With HSE06 on r²SCAN geometries, we obtain for an O atom (bonded to 2 Ga and 2 Zn; 3.14 Å from the defect) at an O vacancy holding two H (charge +2; as one H on metal and a hydroxyl; the missing O was bonded to 2 In, 1 Ga and 1 Zn; nearest metals Ga at 1.9 Å, Zn at 2.1 Å, In at 2.3 Å, In at 2.5 Å and Zn at 3.3 Å) in a-InGaZnO4 cooled at a rate of 3 × 10¹² K/s (remark: such values missed their lab check; a learned potential made the glass) a quadrupole coupling C_Q of ¹⁷O of 2.46 MHz.